DFT results

Calculations on a Cl atom (bonded to 3 Ta of the surface) of the adsorbed product of the step TaCl5 → TaCl4* + Cl* on bare Ta(110) (coverage 0.81 per nm²) with RPBE ΔSCF on r2SCAN+rVV10 geometries (remark: its lab check passed, but had no case like this; the product may have lower forms) yield a binding energy of the Cl 2p3/2 photoemission line (zero at the Fermi level, calibrated using one measured line) of 199.83 eV. Calculations on a Cl atom (bonded to Zr; accepting 2 H bonds from O; one of 4 alike) of intact adsorbed ZrCl4 on (0001) surface of β-Si3N4 with OH and NH coverages of 6.0 and 6.0 nm⁻² (adsorption density 0.67 nm⁻²) with r2SCAN ΔSCF on r2SCAN+rVV10 geometries (remark: its lab check passed, but had no case like this; the surface is metastable, as it has a lower form; a bond of the surface opens) yield a Cl 2p3/2 core ionization energy (relative to the vacuum level of the surface with no adsorbate, calibrated using one experimental peak) of 204.31 eV.